When a sheet of Nb2CS2 is calculated with r²SCAN, the DOS near EF (about ±0.4 eV) is 0.262 states/eV per atom.
When a sheet of ordered TaMo0.5W0.5S4 is calculated with SCAN, the DOS near EF (about ±0.4 eV) is 0.387 states/eV per atom.
We ran WC on monoclinic ordered Ge0.625Sn0.375 (Pm) and found that its DOS near EF (about ±0.4 eV) is 0.103 states/eV per atom.
When Y_Hf in hexagonal ordered Hf0.2Zr0.8 (P-6m2) (doped with 16.7% yttrium) is calculated with r²SCAN+D3(BJ)-ATM, the DOS near EF (about ±0.4 eV) is 0.932 states/eV per atom.
When orthorhombic ordered W0.5Mo0.5GeSi (Amm2) is calculated with GGA-PBE, the DOS near EF (about ±0.4 eV) is 0.202 states/eV per atom.
We ran vdW-DF-cx on neutral Si_i in monoclinic GeSiCSn (Pm) (simulation box of 24 atoms) and found that its DOS near EF (about ±0.4 eV) is 0.220 states/eV per atom.
We ran r²SCAN on PbNbO3 (Pm-3m) and found that its DOS near EF (about ±0.4 eV) is 0.371 states/eV per atom, its Hill shear modulus is 41.66 GPa, its modulus of elasticity (Hill average) is 116.7 GPa, its C11 is 346.2 GPa, its C12 is 119.4 GPa and its C44 is 18.01 GPa.
When cubic PdSe2 is calculated with SCAN, the DOS near EF (about ±0.4 eV) is 0.549 states/eV per atom.
When delta′-NbN (P63/mmc) is calculated with GGA-PBE, the DOS near EF (about ±0.4 eV) is 0.211 states/eV per atom.
When neutral Sb_In (next to 4 Sb) in trigonal In3AsSb2 (P3m1) (simulation box of 24 atoms) is calculated with GGA-PBE, the DOS near EF (about ±0.4 eV) is 0.153 states/eV per atom.
We ran GGA-PBEsol on Pt_Pd in orthorhombic PdAu2In3 (Cmmm) (site fraction 1/6) and found that its DOS near EF (about ±0.4 eV) is 0.370 states/eV per atom.
We ran GGA-PBEsol on orthorhombic ScCoSn (Fmmm) and found that its DOS near EF (about ±0.4 eV) is 0.970 states/eV per atom and its maximum site-projected spin moment is 0.001 μB.
When YMnCo (Imma) is calculated with GGA-PBEsol, the DOS near EF (about ±0.4 eV) is 1.092 states/eV per atom, the degree of spin polarisation around EF is -6.21 % and the maximum site-projected spin moment is 2.159 μB.
When Nb_Ti (next to 6 N) in cubic Ti4CN3 (Pm-3m) (doped with 25% niobium) is calculated with rSCAN, the DOS near EF (about ±0.4 eV) is 0.351 states/eV per atom.
We ran r²SCAN on monoclinic Si2CGe (Pm) and found that its DOS near EF (about ±0.4 eV) is 0.055 states/eV per atom.
We ran GGA-PBEsol on neutral C_N in rhombohedral Nb2CN (R-3m) (simulation box of 28 atoms) and found that its DOS near EF (about ±0.4 eV) is 0.347 states/eV per atom.
We ran LDA on orthorhombic MoSeTe (Pmn21) and found that its DOS near EF (about ±0.4 eV) is 0.339 states/eV per atom.
When trigonal La2NiPd3Zn3Ge3 (P3m1) is calculated with GGA-PBEsol, the DOS near EF (about ±0.4 eV) is 0.461 states/eV per atom and the La2Pd4Zn3Ge3–La2Ni4Zn3Ge3 mixing energy (P6/mmm endmembers as reference) is 9.457 meV per atom.
When hexagonal Ni7Sn4 (P-6m2) is calculated with AM05, the DOS near EF (about ±0.4 eV) is 0.594 states/eV per atom.
We ran r²SCAN on rhombohedral TaSiC2 (R3m) and found that its DOS near EF (about ±0.4 eV) is 0.316 states/eV per atom.
We ran GGA-PBE on ZnAg3 (Cmmm) and found that its DOS near EF (about ±0.4 eV) is 0.258 states/eV per atom.
We ran GGA-PBE on Ti substituting for Sc in ScS (R-3m) (under +3% of biaxial strain in the (111) plane, 25% Ti) and found that its DOS near EF (about ±0.4 eV) is 0.699 states/eV per atom, its degree of spin polarisation around EF is 17.72 %, its cell spin magnetic moment is 1.278 μB and its maximum site-projected spin moment is 0.923 μB.
When orthorhombic CoPt2Ni (Cmmm) is calculated with LDA (VWN), the DOS near EF (about ±0.4 eV) is 1.368 states/eV per atom, the degree of spin polarisation around EF is -40.55 % and the maximum site-projected spin moment is 1.841 μB.
We ran LDA on P_O (next to 2 Ru and 1 W) in tetragonal WRuO4 (P-421m) (site fraction 1/16) and found that its DOS near EF (about ±0.4 eV) is 0.283 states/eV per atom.
When A15 Nb3Ge (Pm-3n) is calculated with AM05, the DOS near EF (about ±0.4 eV) is 1.133 states/eV per atom.
When Sn_Ga (site 3 of 4) in rhombohedral Ga4PbSi (R3m) (doped with 25% tin) is calculated with GGA-PBEsol, the DOS near EF (about ±0.4 eV) is 0.462 states/eV per atom.
When a neutral Si vacancy (next to 2 C) in Si4CGe3 (Amm2) (32-atom cell) is calculated with GFN1-xTB (tight binding), the DOS near EF (about ±0.4 eV) is 0.383 states/eV per atom.
When Ir_Ru in trigonal TiVRuC (P-3m1) (doped with 25% iridium) is calculated with GGA-PBE, the DOS near EF (about ±0.4 eV) is 0.720 states/eV per atom.
We ran GGA-PBEsol on S_C in perovskite MgCNi3 (site fraction 1/8) and found that its DOS near EF (about ±0.4 eV) is 0.591 states/eV per atom.
When cubic ScRh3B (Pm-3m) is calculated with GGA-PBEsol, the DOS near EF (about ±0.4 eV) is 0.511 states/eV per atom.
We ran GGA-PBE on Sc_Y in hexagonal YPt5 (P6/mmm) (site fraction 1/6) and found that its DOS near EF (about ±0.4 eV) is 0.676 states/eV per atom.
When monoclinic ordered Ni2PtGe0.5Si2.5 (Pm) is calculated with LDA, the DOS near EF (about ±0.4 eV) is 0.289 states/eV per atom.